compound & space group & system & theory & frequency ω at which the normalized cumulative κL of 100 nm grains reaches 50% [1/cm] & frequency ω at which the normalized cumulative κL of 100 nm grains reaches 90% [1/cm] \\
\hline
AlBiS₃ & P2₁/c & at 300 kelvin & r²SCAN+rVV10 & 36 & 192 \\
FeIn₂O₄ & I4₁/amd & at 600 kelvin & r²SCAN+U & 65 & 195 \\
Sr3V(BO3)3 & R-3 & at 600 K & r²SCAN+U & 61 & 221 \\
HoNbO₄ & C2/c & at 600 kelvin & r2SCAN & 83 & 411 \\